Computed values

Er2OsIr (P4/mmm), partner: Cu(001)
functional: r²SCAN+rVV10
work of adhesion to Cu(001) (r2SCAN+rVV10): 4.23 J m⁻²

cubic Fe(110) contact to tetragonal MgF₂(100)
functional: r²SCAN+rVV10 with HSE06 band edges
remark: this method failed a lab check: a barrier's change between two metals on one substrate
n-type SBH: 2.87 eV
p-type SBH: 6.76 eV

orthorhombic TiSi(210) deposited on cubic In₂O₃(100), coincidence cell 2
functional: r²SCAN+rVV10
shortest interatomic distance across the interface: 1.76 Å

P42/mnm V8N(100) on P63/mmc Ti(10-11)
functional: r²SCAN+rVV10
work of interfacial separation: 4.70 J m⁻²
shortest interatomic distance across the interface: 2.38 Å
contact potential across the interface: 0.795 eV

L12 Ni₃Si(111) deposited on hexagonal BN(0001)
functional: r²SCAN+rVV10
shortest interatomic distance across the interface: 2.22 Å
interface dipole potential step ΔV: 1.91 eV

P63/m Nb3Te4(10-10) on I41/amd TiO2(101)
functional: r²SCAN+rVV10
shortest interatomic distance across the interface: 2.34 Å
interface dipole potential step ΔV: -1.41 eV

vertical WTeS/Mo₀.₅W₀.₅Se₂ heterostructure of monolayers
functional: r²SCAN+rVV10 with HSE06 band edges
band offset CBM(WTeS) − CBM(Mo₀.₅W₀.₅Se₂): -0.688 eV

rock-salt LiF(100)/tetragonal SrHCl(001) heterojunction, coincidence cell 2
functional: r²SCAN+rVV10 with HSE06 band edges
band offset VBM(LiF) − VBM(SrHCl): -2.61 eV
band offset CBM(LiF) − CBM(SrHCl): 4.20 eV

tetragonal GeO₂(110)/cubic CdS(110) heterojunction
functional: r²SCAN+rVV10 with HSE06 band edges
band offset VBM(GeO₂) − VBM(CdS): -2.24 eV
band offset CBM(GeO₂) − CBM(CdS): -0.596 eV

tetragonal ZrO₂(101)/rhombohedral Bi₂Se₃(0001) heterojunction
functional: r²SCAN+rVV10 with HSE06 band edges
band offset VBM(ZrO₂) − VBM(Bi₂Se₃): -2.34 eV
band offset CBM(ZrO₂) − CBM(Bi₂Se₃): 3.13 eV

vertical PtO₂/GaSe heterostructure of monolayers
functional: HSE06 with r²SCAN's spin-orbit shift
calculated band gap of GaSe: 2.98 eV
calculated band gap of PtO₂: 3.43 eV

cubic ScSe(100) deposited on cubic ScS(100)
functional: r²SCAN+rVV10
work of interfacial separation: 0.602 J m⁻²
shortest interatomic distance across the interface: 2.82 Å
contact potential across the interface: 0.186 eV